DFT results

formula & space group & case & method & result \\
\hline
AlGaSb2 & P3m1, #156 & +1.5% uniaxial strain along [11-20], other dimensions held & PET-MAD-S 1.6 (machine-learned potential) & ΔE vs. the undeformed cell 1.944 meV/atom; uniaxial stress (tension positive) 1.403 GPa \\
GaTe & - & sheet, +2% uniaxial strain in its plane, at right angles to a shortest lattice vector & PBE+D3(BJ) & ΔE vs. the undeformed cell 2.483 meV/atom; σ2D (uniaxial, tensile positive) 1.107 N/m \\